Crystal & Case & Theory & Remark & Result \\
\hline
a Si dangling bond (backed by three C) with added O near the interface of nitrided SiO2 on the polar faces of 4H-SiC & 0.7 Å into the 4H-SiC from interface 1, the Si face, (0001), of 4H-SiC against nitrided SiO2 & HSE06 & one site in one model; the site was built around H, so may be tight; a lower structure may be missing; the passivant also bonds to other atoms; not checked against measurements & passivation energy (negative if exothermic) relative to molecular O$_2$, for E$_F$ at the 4H-SiC mid-gap -3.89 eV; passivation reaction energy (negative if exothermic) from H2O, releasing H2 (Fermi level at mid-gap of 4H-SiC) -1.28 eV \\
O-decorated N vacancy near the SiO$_2$/Si$_3$N$_4$ interface & distance from interface 1 into the amorphous Si$_3$N$_4$: 1.8 Å & HSE06 & one site in one model; the defect moves or rebonds away from this site; not checked against measurements & ΔE of the passivation reaction with O$_2$ molecules as reference, E$_F$ = midgap of a-Si$_3$N$_4$ (ΔE < 0 exothermic) -4.95 eV; H$_2$O passivation energy with H$_2$ as by-product, negative when exothermic, Fermi level mid-gap in amorphous Si$_3$N$_4$ -2.33 eV \\